{"formula": "Al5RhIr4", "sg": "P4/m", "xc": "DFT-PBEsol", "ΔEf [eV per atom]": -0.96}
{"formula": "Sr6Te2S3Se", "sg": "C2", "xc": "DFT-PBEsol", "ΔEf [eV per atom]": -1.99}
{"formula": "BiCd4Na2K2As3", "sg": "I4mm", "xc": "DFT-PBEsol", "ΔEf [eV per atom]": -0.33}
{"formula": "GaPd2La", "sg": "P63/mmc", "xc": "DFT (r2SCAN)", "ΔEf [eV per atom]": -0.87}